Relaxed structures from a DFT study of these cases:
- tricarbonyl(trimethylenemethane)ruthenium adsorbed on a full inhibitor layer of pinacolborane (bound by HBpin + H* → BC6H12O2* + H2; 1.7 per nm²) on amorphous Si3N4 with 4.3 NH2 and 4.3 NH per nm²
- the reaction N-H* + Ru(tmm)(CO)3 → N-Ru(CO)3(tmm·H)* (Ru(tmm)(CO)3 = tricarbonyl(trimethylenemethane)ruthenium) at a full inhibitor layer of pinacolborane (bound by HBpin + H* → BC6H12O2* + H2; 1.7 per nm²) on amorphous Si3N4 with 4.3 NH2 and 4.3 NH per nm²
- the reaction [C6H12BO2]* + Ru(tmm)(CO)3 → [C6H12BO2]Ru(tmm)(CO)2* + CO (Ru(tmm)(CO)3 = tricarbonyl(trimethylenemethane)ruthenium) at a full inhibitor layer of pinacolborane (bound by HBpin + H* → BC6H12O2* + H2; 1.7 per nm²) on amorphous Si3N4 with 4.3 NH2 and 4.3 NH per nm²
- the reaction Ru(tmm)(CO)3 → Ru(tmm)(CO)2* + CO (Ru(tmm)(CO)3 = tricarbonyl(trimethylenemethane)ruthenium) at a full inhibitor layer of pinacolborane (bound by HBpin + H* → BC6H12O2* + H2; 1.7 per nm²) on amorphous Si3N4 with 4.3 NH2 and 4.3 NH per nm²
- tricarbonyl(trimethylenemethane)ruthenium adsorbed on a full inhibitor layer of pinacolborane (bound by HBpin + H* → BC6H12O2* + H2; 1.7 per nm²), less one molecule per cell, on amorphous Si3N4 with 4.3 NH2 and 4.3 NH per nm²
- the reaction N-H* + Ru(tmm)(CO)3 → N-Ru(CO)3(tmm·H)* (Ru(tmm)(CO)3 = tricarbonyl(trimethylenemethane)ruthenium) at a full inhibitor layer of pinacolborane (bound by HBpin + H* → BC6H12O2* + H2; 1.7 per nm²), less one molecule per cell, on amorphous Si3N4 with 4.3 NH2 and 4.3 NH per nm²
- the reaction Ru(tmm)(CO)3 → Ru(tmm)(CO)2* + CO (Ru(tmm)(CO)3 = tricarbonyl(trimethylenemethane)ruthenium) at a full inhibitor layer of pinacolborane (bound by HBpin + H* → BC6H12O2* + H2; 1.7 per nm²), less one molecule per cell, on amorphous Si3N4 with 4.3 NH2 and 4.3 NH per nm²
- the reaction [C6H12BO2]* + Ru(tmm)(CO)3 → [C6H12BO2]Ru(tmm)(CO)2* + CO (Ru(tmm)(CO)3 = tricarbonyl(trimethylenemethane)ruthenium) at a full inhibitor layer of pinacolborane (bound by HBpin + H* → BC6H12O2* + H2; 1.7 per nm²), less one molecule per cell, on amorphous Si3N4 with 4.3 NH2 and 4.3 NH per nm²

They can include metastable forms and reference structures, such as a clean host or a free molecule. Learned potentials proposed many of the starting structures, and made any amorphous part.

A slab (B2C19H56N46O7RuSi31), relaxed in r2SCAN+rVV10 with the first 39 atoms held:
162
Lattice="10.7284 0 0 0.5929 10.8538 0 0 0 32.5" pbc="T T F"
H 2.188 4.547 6
H 5.754 2.33 6.18
H 10.494 4.261 6.169
H 3.997 7.335 6.398
H 6.981 8.052 6.418
H 3.483 2.948 6.589
H 6.258 10.457 6.727
H 5.228 4.859 6.786
Si 1.007 4.577 6.898
H 1.956 8.568 7.009
H 10.335 1.802 7.179
N 3.734 6.919 7.282
Si 5.192 1.868 7.478
N 3.711 2.662 7.536
N 8.811 6.255 7.483
H 2.967 10.382 7.474
N 5.474 0.144 7.553
H 8.732 0.884 7.606
H 11.187 8.916 7.608
N 0.959 6.191 7.706
Si 7.428 7.49 7.714
N 8.138 0.096 7.828
Si 4.791 5.75 7.882
Si 2.231 7.385 7.867
N 10.335 8.554 8.019
N 1.193 3.546 8.275
Si 10.277 6.88 8.401
N 3.258 10.443 8.433
Si 10.619 2.415 8.501
N 6.178 6.616 8.522
Si 6.697 0.455 8.707
N 6.376 2.136 8.839
Si 2.889 3.427 8.774
Si 9.291 9.658 8.783
Si 8.696 4.95 8.914
N 7.897 8.588 8.904
N 9.094 3.269 8.985
N 3.942 4.813 9.137
N 2.371 7.853 9.543
Si 2.267 0.802 9.616
N 0.547 1.147 9.554
Si 3.472 9.264 9.641
Si 7.498 3.028 9.843
N 9.793 5.968 9.777
N 7.271 4.743 9.89
N 3.067 2.272 10.014
N 4.975 8.642 10.029
Si 6.63 8.921 10.015
Si 6.407 6.192 10.22
N 7.096 10.529 10.34
N 9.649 10.561 10.289
Si 3.914 5.066 10.833
N 3.429 10.568 10.807
Si 10.538 0.28 10.884
Si 1.992 7.057 11.108
N 6.965 7.62 11.135
N 4.996 6.266 11.24
N 2.305 5.334 11.306
Si 10.055 5.727 11.423
N 7.791 2.447 11.457
N 0.984 9.667 11.531
Si 8.437 10.365 11.477
N 4.628 3.768 11.612
Si 4.725 7.925 11.637
Si 3.634 2.435 11.654
N 0.396 7.041 11.724
N 10.538 4.105 11.788
N 3.044 8.017 12.148
N 4.728 1.237 12.257
N 10.477 1.344 12.275
Si 9.443 2.775 12.28
Si 10.636 8.573 12.314
N 8.974 8.868 12.264
Si 4.322 10.703 12.296
Si 1.44 4.252 12.437
N 8.711 6.003 12.446
H 5.087 3.989 12.497
Si 7.966 7.512 12.497
Si 6.441 1.781 12.551
N 2.213 2.693 12.641
H 6.185 9.521 12.715
N 5.21 9.229 12.759
Si 2.103 9.374 12.835
N 7.326 0.344 12.876
H 8.666 5.375 13.243
Si 1.248 1.393 13.286
N 2.901 10.824 13.306
N 6.229 2.948 13.772
N 0.784 8.808 13.809
H 7.964 10.721 13.765
N 9.075 3.262 13.903
N 1.317 4.855 14.035
H 7.029 3.498 14.055
N 7.297 7.656 14.113
H 1.012 5.804 14.208
H 4.201 6.529 14.227
H 9.924 3.618 14.343
H 6.911 6.764 14.418
H 8.699 2.548 14.514
H 5.6 2.738 14.534
H 2.022 4.573 14.705
H 8.136 7.796 14.685
H 3.003 8.614 14.757
N 0.698 1.558 14.909
H 10.62 0.959 15.066
B 11.019 8.527 15.101
Ru 5.558 8.766 15.079
C 4.698 6.725 15.183
O 10.02 7.567 15.291
C 5.905 10.596 15.29
H 5.304 5.869 15.502
O 5.491 0.829 15.655
C 3.534 8.657 15.704
B 1.443 1.717 16.116
O 2.6 2.455 16.233
C 3.805 7.297 16.211
H 8.728 9.787 16.246
O 0.618 9.172 16.263
H 3.085 9.384 16.367
H 10.691 5.398 16.503
H 8.357 5.929 16.699
C 9.935 7.372 16.742
H 7.786 7.601 16.724
H 1.226 6.583 16.88
C 5.932 8.745 16.858
O 8.55 2.636 16.995
C 10.926 6.287 17.092
C 8.542 6.926 17.108
C 9.247 9.806 17.21
O 1.014 1.187 17.318
C 10.364 8.775 17.261
H 9.693 10.791 17.345
H 3.495 0.075 17.365
H 2.384 4.747 17.366
H 4.656 3.68 17.45
C 3.65 6.874 17.477
H 4.822 1.932 17.652
C 2.784 2.671 17.671
H 4.114 5.958 17.822
C 9.023 3.037 17.936
H 0.969 3.807 17.866
C 4.26 2.805 17.971
C 2.04 3.943 18.011
O 6.097 8.879 17.994
H 8.509 9.641 17.995
H 10.859 6.024 18.149
H 8.426 6.874 18.192
H 3.185 7.503 18.227
C 2.984 0.208 18.318
C 2.079 1.426 18.286
H 2.984 10.169 18.518
H 1.184 8.152 18.633
C 11.019 8.773 18.625
H 0.569 9.794 18.884
H 4.411 2.956 19.043
H 2.212 4.247 19.046
H 3.738 0.301 19.101
H 10.323 8.402 19.381
C 1.456 1.656 19.648
H 0.671 2.409 19.612
H 1.023 0.724 20.015
H 2.217 1.974 20.365

A slab (B2C18H56N46O6RuSi31), relaxed in r2SCAN+rVV10 with the first 39 atoms held:
160
Lattice="10.7284 0 0 0.5929 10.8538 0 0 0 32.5" pbc="T T F"
H 2.188 4.547 6
H 5.754 2.33 6.18
H 10.494 4.261 6.169
H 3.997 7.335 6.398
H 6.981 8.052 6.418
H 3.483 2.948 6.589
H 6.258 10.457 6.727
H 5.228 4.859 6.786
Si 1.007 4.577 6.898
H 1.956 8.568 7.009
H 10.335 1.802 7.179
N 3.734 6.919 7.282
Si 5.192 1.868 7.478
N 3.711 2.662 7.536
N 8.811 6.255 7.483
H 2.967 10.382 7.474
N 5.474 0.144 7.553
H 8.732 0.884 7.606
H 11.187 8.916 7.608
N 0.959 6.191 7.706
Si 7.428 7.49 7.714
N 8.138 0.096 7.828
Si 4.791 5.75 7.882
Si 2.231 7.385 7.867
N 10.335 8.554 8.019
N 1.193 3.546 8.275
Si 10.277 6.88 8.401
N 3.258 10.443 8.433
Si 10.619 2.415 8.501
N 6.178 6.616 8.522
Si 6.697 0.455 8.707
N 6.376 2.136 8.839
Si 2.889 3.427 8.774
Si 9.291 9.658 8.783
Si 8.696 4.95 8.914
N 7.897 8.588 8.904
N 9.094 3.269 8.985
N 3.942 4.813 9.137
N 2.371 7.853 9.543
Si 2.268 0.801 9.616
N 0.548 1.147 9.553
Si 3.474 9.264 9.641
Si 7.498 3.028 9.843
N 9.792 5.968 9.778
N 7.271 4.743 9.89
N 3.067 2.271 10.013
N 4.976 8.64 10.031
Si 6.631 8.92 10.016
Si 6.407 6.193 10.221
N 7.095 10.529 10.341
N 9.647 10.56 10.289
Si 3.914 5.068 10.833
N 3.432 10.567 10.805
Si 10.536 0.28 10.881
Si 1.991 7.056 11.107
N 6.966 7.62 11.137
N 4.997 6.267 11.242
N 2.303 5.334 11.304
Si 10.053 5.727 11.425
N 7.791 2.45 11.458
N 0.984 9.664 11.521
Si 8.436 10.364 11.477
N 4.628 3.769 11.61
Si 4.726 7.926 11.64
Si 3.633 2.437 11.653
N 0.396 7.04 11.724
N 10.534 4.105 11.793
N 3.044 8.017 12.147
N 4.728 1.24 12.257
N 10.476 1.341 12.274
Si 9.443 2.773 12.283
Si 10.636 8.573 12.311
N 8.973 8.868 12.269
Si 4.324 10.704 12.295
Si 1.44 4.254 12.437
Si 6.44 1.784 12.549
H 5.09 3.988 12.492
N 8.711 6.006 12.453
Si 7.963 7.514 12.505
N 2.21 2.694 12.635
H 6.185 9.524 12.722
N 5.209 9.232 12.764
Si 2.103 9.376 12.824
N 7.326 0.345 12.873
H 8.661 5.375 13.247
Si 1.249 1.393 13.28
N 2.899 10.825 13.296
N 6.228 2.955 13.766
N 0.788 8.811 13.801
H 7.989 10.734 13.766
N 9.078 3.25 13.912
N 1.327 4.856 14.037
H 7.035 3.49 14.059
N 7.283 7.653 14.118
H 1.059 5.815 14.216
H 9.924 3.619 14.347
H 4.147 6.588 14.312
H 6.871 6.769 14.411
H 8.725 2.52 14.521
H 5.593 2.749 14.525
H 2.015 4.535 14.708
H 8.119 7.773 14.701
H 3.001 8.726 14.803
N 0.721 1.557 14.909
H 10.691 0.908 15.102
B 11.012 8.6 15.101
Ru 5.568 8.809 15.096
C 4.657 6.795 15.259
O 10.017 7.651 15.343
C 5.999 10.623 15.296
H 5.246 5.933 15.593
O 5.661 0.831 15.691
C 3.546 8.769 15.742
B 1.51 1.757 16.08
O 2.649 2.534 16.129
O 0.607 9.317 16.221
H 8.718 9.899 16.187
C 3.787 7.416 16.281
H 3.128 9.526 16.392
H 10.718 5.565 16.631
H 7.799 7.706 16.741
C 9.947 7.531 16.804
H 8.402 6.053 16.889
C 5.944 8.809 16.875
H 1.246 6.769 16.968
C 9.233 9.974 17.149
H 9.063 0.122 17.244
H 4.671 3.907 17.244
H 2.379 4.863 17.184
C 10.95 6.471 17.192
C 8.562 7.088 17.199
C 10.365 8.962 17.247
H 3.666 0.231 17.33
O 1.152 1.241 17.309
H 4.929 2.174 17.49
C 2.861 2.815 17.551
C 3.634 7.034 17.56
H 1.002 3.882 17.719
C 4.336 3.029 17.802
C 2.068 4.066 17.856
H 4.061 6.111 17.929
H 8.496 9.829 17.939
O 6.115 8.965 18.007
C 2.229 1.567 18.235
C 3.185 0.39 18.294
H 10.889 6.24 18.258
H 8.43 7.143 18.281
H 3.192 7.7 18.293
H 1.192 8.411 18.639
C 11.034 9.041 18.602
H 3.23 10.339 18.559
H 0.601 10.074 18.787
H 4.515 3.218 18.863
H 2.233 4.413 18.878
H 3.961 0.553 19.043
H 10.342 8.728 19.387
C 1.631 1.827 19.604
H 0.808 2.538 19.557
H 1.255 0.892 20.022
H 2.393 2.214 20.284

A slab (B2C12H50N46O4Si31), relaxed in r2SCAN+rVV10 with the first 39 atoms held:
145
Lattice="10.7284 0 0 0.5929 10.8538 0 0 0 27.5" pbc="T T F"
H 2.188 4.547 6
H 5.754 2.33 6.18
H 10.494 4.261 6.169
H 3.997 7.335 6.398
H 6.981 8.052 6.417
H 3.483 2.948 6.589
H 6.258 10.457 6.727
H 5.228 4.859 6.786
Si 1.007 4.577 6.898
H 1.956 8.568 7.009
H 10.335 1.802 7.178
N 3.734 6.919 7.282
Si 5.192 1.868 7.478
N 3.711 2.662 7.536
N 8.811 6.255 7.483
H 2.967 10.382 7.474
N 5.474 0.144 7.553
H 8.732 0.884 7.605
H 11.187 8.916 7.608
N 0.959 6.191 7.706
Si 7.428 7.49 7.714
N 8.138 0.096 7.828
Si 4.791 5.75 7.882
Si 2.231 7.385 7.867
N 10.335 8.554 8.019
N 1.193 3.546 8.275
Si 10.277 6.88 8.401
N 3.258 10.443 8.433
Si 10.619 2.415 8.501
N 6.178 6.616 8.522
Si 6.697 0.455 8.707
N 6.376 2.136 8.839
Si 2.889 3.427 8.774
Si 9.291 9.658 8.783
Si 8.696 4.95 8.914
N 7.897 8.588 8.904
N 9.094 3.269 8.985
N 3.942 4.813 9.137
N 2.371 7.853 9.543
Si 2.259 0.797 9.614
N 0.539 1.149 9.572
Si 3.474 9.262 9.64
Si 7.493 3.031 9.849
N 9.792 5.971 9.783
N 7.276 4.749 9.901
N 3.077 2.264 9.999
N 4.974 8.637 9.992
Si 6.624 8.929 10.014
Si 6.407 6.203 10.222
N 7.102 10.534 10.339
N 9.652 10.53 10.303
Si 3.92 5.077 10.822
N 3.402 10.565 10.811
Si 10.529 0.268 10.904
Si 2.005 7.062 11.105
N 4.994 6.272 11.232
N 6.938 7.638 11.154
N 2.304 5.33 11.276
Si 10.046 5.749 11.439
N 7.773 2.46 11.475
Si 8.433 10.307 11.486
Si 3.644 2.437 11.627
N 4.643 3.774 11.61
Si 4.773 7.946 11.631
N 0.969 9.671 11.597
N 0.414 7.04 11.734
N 10.521 4.109 11.794
N 3.071 8.013 12.141
N 4.719 1.242 12.234
N 10.459 1.348 12.295
Si 9.426 2.785 12.284
N 8.969 8.829 12.296
Si 4.325 10.698 12.285
Si 1.438 4.248 12.387
Si 10.633 8.551 12.365
Si 6.428 1.74 12.541
H 5.049 4.045 12.496
N 8.75 6.045 12.507
N 2.214 2.694 12.586
Si 7.901 7.499 12.57
N 5.215 9.279 12.696
Si 2.133 9.348 12.848
N 7.273 0.282 12.864
H 6.179 9.558 12.85
H 8.537 5.306 13.171
Si 1.26 1.399 13.253
N 2.899 10.821 13.326
N 0.842 8.725 13.848
H 8.147 10.822 13.78
N 6.219 2.733 13.919
N 9.024 3.297 13.89
N 1.367 4.906 13.984
H 1.155 5.896 14.037
N 7.031 7.456 14.044
H 6.764 3.562 14.093
H 6.23 8.046 14.215
H 5.314 2.728 14.367
H 9.838 3.668 14.373
H 8.507 2.676 14.498
H 2.187 4.711 14.544
N 0.807 1.763 14.874
H 7.642 7.44 14.851
H 10.588 1.544 15.144
B 0.497 8.43 15.172
O 9.951 7.976 15.522
O 3.005 2.446 15.787
B 1.651 2.183 15.925
H 4.13 4.776 16.042
O 1.319 8.561 16.276
H 9.535 5.568 16.403
H 0.537 5.87 16.508
H 5.576 2.898 16.625
H 2.499 4.916 16.721
C 3.499 4.515 16.895
C 10.01 7.592 16.919
C 3.468 3 17.048
C 10.304 6.099 16.968
H 10.131 10.304 16.979
H 4.901 1.39 17.245
O 1.202 2.376 17.22
H 7.911 7.204 17.176
C 4.862 2.475 17.333
C 0.464 8.471 17.44
H 8.347 8.908 17.369
C 8.67 7.887 17.566
H 2.864 0.406 17.825
H 3.913 4.998 17.782
C 10.751 9.891 17.778
H 0.905 10.523 17.873
H 10.302 5.721 17.992
C 2.374 2.507 18.058
H 5.179 2.761 18.339
H 1.715 6.923 18.276
C 2.679 1.125 18.625
H 8.725 7.737 18.647
C 1.259 7.866 18.578
H 10.186 9.929 18.711
H 1.713 4.435 18.786
H 2.056 8.553 18.869
H 1.815 0.786 19.199
C 2.061 3.481 19.178
H 3.544 1.145 19.29
H 0.623 7.689 19.448
H 1.275 3.063 19.808
H 2.942 3.655 19.799

A slab (B2C19H56N46O7RuSi31), relaxed in r2SCAN+rVV10 with the first 39 atoms held:
162
Lattice="10.7284 0 0 0.5929 10.8538 0 0 0 32.5" pbc="T T F"
H 2.188 4.547 6
H 5.754 2.33 6.18
H 10.494 4.261 6.169
H 3.997 7.335 6.398
H 6.981 8.052 6.418
H 3.483 2.948 6.589
H 6.258 10.457 6.727
H 5.228 4.859 6.786
Si 1.007 4.577 6.898
H 1.956 8.568 7.009
H 10.335 1.802 7.179
N 3.734 6.919 7.282
Si 5.192 1.868 7.478
N 3.711 2.662 7.536
N 8.811 6.255 7.483
H 2.967 10.382 7.474
N 5.474 0.144 7.553
H 8.732 0.884 7.606
H 11.187 8.916 7.608
N 0.959 6.191 7.706
Si 7.428 7.49 7.714
N 8.138 0.096 7.828
Si 4.791 5.75 7.882
Si 2.231 7.385 7.867
N 10.335 8.554 8.019
N 1.193 3.546 8.275
Si 10.277 6.88 8.401
N 3.258 10.443 8.433
Si 10.619 2.415 8.501
N 6.178 6.616 8.522
Si 6.697 0.455 8.707
N 6.376 2.136 8.839
Si 2.889 3.427 8.774
Si 9.291 9.658 8.783
Si 8.696 4.95 8.914
N 7.897 8.588 8.904
N 9.094 3.269 8.985
N 3.942 4.813 9.137
N 2.371 7.853 9.543
Si 2.271 0.796 9.616
N 0.552 1.147 9.562
Si 3.486 9.257 9.628
Si 7.496 3.032 9.836
N 9.779 5.983 9.787
N 7.277 4.746 9.899
N 3.083 2.262 10.001
N 4.983 8.624 9.983
Si 6.638 8.924 10.041
Si 6.425 6.206 10.226
N 7.112 10.535 10.338
N 9.667 10.545 10.294
Si 3.924 5.077 10.822
N 3.436 10.558 10.809
Si 10.546 0.275 10.897
Si 1.982 7.053 11.106
N 5.006 6.271 11.239
N 6.981 7.62 11.159
N 2.309 5.327 11.304
Si 10.006 5.76 11.444
N 7.795 2.457 11.451
Si 8.453 10.344 11.479
Si 3.661 2.444 11.626
N 4.67 3.769 11.571
Si 4.737 7.941 11.609
N 0.984 9.675 11.584
N 0.392 7.039 11.745
N 10.494 4.115 11.762
N 3.05 7.995 12.136
N 4.75 1.261 12.249
N 10.508 1.359 12.281
Si 9.442 2.768 12.259
N 8.993 8.863 12.3
Si 4.387 10.699 12.263
H 5.117 4.023 12.441
Si 1.407 4.239 12.381
Si 10.652 8.564 12.375
Si 6.469 1.761 12.533
N 8.705 6.057 12.531
N 2.235 2.71 12.598
Si 7.904 7.558 12.613
N 5.24 9.268 12.614
Si 2.155 9.371 12.82
N 7.424 0.386 12.867
H 8.566 5.341 13.235
Si 1.296 1.388 13.268
H 5.975 9.152 13.315
N 2.95 10.826 13.318
H 7.912 10.653 13.676
N 6.232 2.787 13.883
N 9.056 3.25 13.874
N 0.877 8.763 13.852
N 1.167 4.816 13.99
H 6.89 3.505 14.141
O 4.108 5.38 14.097
H 0.755 5.734 14.118
N 7.2 7.943 14.144
H 5.32 2.865 14.303
H 9.793 3.794 14.316
H 8.622 2.606 14.52
H 1.945 4.711 14.623
C 4.836 6.128 14.561
H 6.076 10.688 14.648
H 8.014 8.287 14.655
N 0.845 1.691 14.905
H 10.684 2.168 14.975
B 0.712 8.409 15.198
H 4.077 9.527 15.175
H 7.606 10.312 15.51
O 10.544 7.428 15.648
C 6.534 10.486 15.611
Ru 5.962 7.149 15.714
C 7.257 5.778 15.87
O 7.964 4.89 15.993
C 4.553 9.018 16.005
B 1.615 1.854 16.079
H 5.824 0.545 16.2
O 1.403 8.988 16.259
O 2.828 1.251 16.376
H 2.161 6.458 16.393
C 5.854 9.387 16.351
H 5.037 2.572 16.556
H 0.933 5.181 16.566
H 3.721 3.756 16.651
H 3.865 8.608 16.73
H 9.61 9.475 16.946
C 1.312 6.111 16.988
C 10.938 7.154 17.021
O 1.184 2.686 17.115
C 4.258 2.979 17.203
C 5.031 6.484 17.204
C 6.612 8.651 17.3
H 7.654 8.925 17.404
C 0.747 8.535 17.464
C 3.312 1.854 17.602
H 9.582 5.598 17.624
H 8.872 7.216 17.675
C 10.341 9.512 17.755
H 10.728 10.527 17.8
C 9.78 6.644 17.852
H 1.658 5.904 17.998
H 5.021 0.604 18.058
H 4.735 3.433 18.072
O 4.542 6.086 18.163
H 6.155 8.306 18.22
C 2 2.374 18.266
H 1.158 0.412 18.395
H 2.606 7.872 18.359
C 4.034 0.829 18.458
H 4.064 10.752 18.517
C 1.729 8.462 18.617
H 2.719 4.385 18.653
H 9.84 9.285 18.699
H 10.033 6.711 18.913
H 2.058 9.455 18.914
C 1.262 1.287 19.03
C 2.187 3.584 19.153
H 0.264 1.65 19.282
H 4.172 1.223 19.468
H 1.212 3.957 19.476
H 1.254 7.997 19.484
H 1.774 1.001 19.95
H 2.752 3.302 20.045

A slab (B2C12H50N46O4Si31), relaxed in r2SCAN+rVV10 with the first 39 atoms held:
145
Lattice="10.7284 0 0 0.5929 10.8538 0 0 0 27.5" pbc="T T F"
H 2.188 4.547 6
H 5.754 2.33 6.18
H 10.494 4.261 6.169
H 3.997 7.335 6.398
H 6.981 8.052 6.417
H 3.483 2.948 6.589
H 6.258 10.457 6.727
H 5.228 4.859 6.786
Si 1.007 4.577 6.898
H 1.956 8.568 7.009
H 10.335 1.802 7.178
N 3.734 6.919 7.282
Si 5.192 1.868 7.478
N 3.711 2.662 7.536
N 8.811 6.255 7.483
H 2.967 10.382 7.474
N 5.474 0.144 7.553
H 8.732 0.884 7.605
H 11.187 8.916 7.608
N 0.959 6.191 7.706
Si 7.428 7.49 7.714
N 8.138 0.096 7.828
Si 4.791 5.75 7.882
Si 2.231 7.385 7.867
N 10.335 8.554 8.019
N 1.193 3.546 8.275
Si 10.277 6.88 8.401
N 3.258 10.443 8.433
Si 10.619 2.415 8.501
N 6.178 6.616 8.522
Si 6.697 0.455 8.707
N 6.376 2.136 8.839
Si 2.889 3.427 8.774
Si 9.291 9.658 8.783
Si 8.696 4.95 8.914
N 7.897 8.588 8.904
N 9.094 3.269 8.985
N 3.942 4.813 9.137
N 2.371 7.853 9.543
Si 2.267 0.796 9.617
N 0.546 1.144 9.563
Si 3.485 9.26 9.629
Si 7.497 3.028 9.843
N 9.797 5.964 9.784
N 7.273 4.74 9.893
N 3.081 2.264 10.001
N 4.977 8.622 10.002
Si 6.636 8.917 10.04
Si 6.423 6.199 10.219
N 7.1 10.531 10.341
N 9.646 10.539 10.309
Si 3.918 5.093 10.822
N 3.433 10.559 10.807
Si 10.53 0.272 10.893
Si 1.969 7.059 11.097
N 7.028 7.592 11.103
N 2.295 5.337 11.271
N 5.008 6.281 11.251
Si 10.029 5.741 11.443
N 7.789 2.456 11.467
Si 8.425 10.35 11.501
Si 3.654 2.449 11.628
N 4.64 3.79 11.599
Si 4.7 7.943 11.62
N 0.975 9.67 11.572
N 0.384 7.047 11.743
N 10.521 4.114 11.817
N 3.027 7.99 12.147
N 4.739 1.266 12.244
N 10.485 1.349 12.281
Si 9.435 2.774 12.288
N 8.965 8.868 12.337
Si 4.378 10.702 12.267
Si 1.443 4.261 12.401
Si 10.631 8.571 12.366
H 5.095 4.037 12.469
N 8.714 6.024 12.498
Si 7.923 7.518 12.542
Si 6.448 1.767 12.553
N 2.224 2.708 12.587
N 5.256 9.272 12.598
Si 2.139 9.372 12.826
N 7.387 0.383 12.902
Si 1.281 1.403 13.233
H 8.627 5.361 13.261
N 2.934 10.827 13.308
H 5.793 9.126 13.447
H 7.831 10.645 13.709
N 0.847 8.773 13.847
N 6.19 2.807 13.885
N 9.028 3.235 13.914
N 1.397 4.918 13.998
H 1.247 5.917 14.085
N 7.099 7.704 14.058
H 6.859 3.499 14.185
H 5.285 2.842 14.328
H 6.454 6.972 14.332
H 9.857 3.588 14.389
H 8.612 2.511 14.488
H 2.158 4.619 14.596
H 7.785 7.835 14.797
N 0.832 1.752 14.861
H 10.682 1.362 15.172
B 11.109 8.793 15.166
O 9.888 8.212 15.531
O 2.998 2.616 15.697
B 1.724 2.096 15.896
H 5.07 1.152 16.216
O 1.005 9.385 16.25
H 9.48 10.813 16.279
H 5.5 3.54 16.437
H 4.181 4.662 16.82
H 9.943 6.049 16.936
H 3.677 0.397 17.004
C 3.662 2.566 16.988
C 9.862 8.191 16.98
H 7.914 9.142 16.996
C 4.385 1.226 17.063
C 4.646 3.715 17.093
H 0.796 6.813 17.118
O 1.411 1.979 17.24
H 1.846 4.6 17.226
H 7.883 7.384 17.192
C 10.009 10.735 17.234
H 10.13 0.7 17.32
C 10.765 9.414 17.327
C 10.477 6.868 17.419
C 8.426 8.296 17.453
H 4.964 1.137 17.984
C 2.455 2.662 17.974
H 9.277 10.833 18.038
H 5.025 3.795 18.115
C 1.984 4.096 18.184
H 10.418 6.736 18.502
H 8.387 8.408 18.538
C 0.776 9.324 18.646
H 1.022 4.077 18.696
H 1.437 8.459 18.672
H 2.688 4.672 18.787
H 1.377 10.224 18.775
H 2.858 0.9 19.162
C 2.66 1.962 19.301
H 10.801 9.258 19.48
H 3.495 2.407 19.846
H 1.762 2.067 19.912
